First-principles data

At the PBE+D3 level, a free-standing 2D crystal of Ga2SeS [P6_3mc] (3 layers) (remark: doubtful) shows a valence band maximum below the vacuum level of 4.89 eV.

At the PET-OMat-S (machine-learned potential) level, Mg4Zn3CdTe8 [R3m] shows a second-order elastic constant C44 of 12.47 GPa, a highest phonon frequency at q = 0 for the cell used in the calculation of 271.6 cm^-1 and a mixing enthalpy with respect to R3m MgCdTe2 and R3m MgZnTe2 of 1.543 meV/atom.

Measurements on GaSe (phase not stated) find an electron affinity of 3.35 eV. According to PBEsol+D3, a free-standing 2D crystal of 2H β-GaSe (4 layers) has a conduction band minimum below the vacuum level of 3.98 eV.

According to HSE06 hybrid DFT, a (11-20)-cut slab of CdSiP2 (about 8 Å thick (on the ordered crystal's own axes), with As for the outermost P) has a calculated band gap of 1.08 eV.

According to PBEsol+D3(BJ), In3Al2P4As [R3m] has a calculated band gap of 0.93 eV.

According to DFT (PBE), the point defect Sn_Bi in CdGeBi2 [P-4m2] (25% Sn) has a near-Fermi-level density of states (DOS, window half-width ≈ 0.4 eV) of 0.469 states/eV per atom.

According to HSE06@PBE, a (0001)-cut slab of In2O3 (about 10 Å thick) has a conduction band minimum below the vacuum level of 4.92 eV.

According to PET-OMat-S (machine-learned potential), the point defect In_Sn in Cu2ZnSnSe4 [I-42m] (1 in 4) has an energy of substitution of -0.40 eV.